Simulation summary

At the DFT-HSE06 level, the aluminum–vacancy complex (Al_Zn–V_Zn) in zinc(II) oxide (charge +1, spin 1, about Cs symmetry, nucleus: Zn with 4 O at 1.94 to 2.00 Å, 2.0 Å from the atom with the most spin, mean of 2 alike, the higher in isotropic coupling's size of 2 such) (remark: the isotropic part lacks core polarization) shows a smallest-magnitude principal value of the ⁶⁷Zn hyperfine tensor of -8.79 MHz, a principal component of A(⁶⁷Zn) with the second-largest absolute value of -9.29 MHz and a largest-magnitude principal value of the ⁶⁷Zn hyperfine tensor of -12.0 MHz.

At the DFT-HSE06 level, a gallium interstitial (Ga_i) in IGZO (P2/m) (Ga and Zn ordered in rows, charge +2, spin 1/2, about Cs symmetry, nucleus: Zn with 5 O at 1.93 to 2.14 Å, 4.81 Å from the atom with the most spin, mean of 2 alike) (remark: this charge is never the stable one; the isotropic part lacks core polarization) shows a smallest-magnitude principal value of the ⁶⁷Zn hyperfine tensor of 7.33 MHz, a principal component of A(⁶⁷Zn) with the second-largest absolute value of 7.48 MHz and a largest-magnitude principal value of the ⁶⁷Zn hyperfine tensor of 8.21 MHz.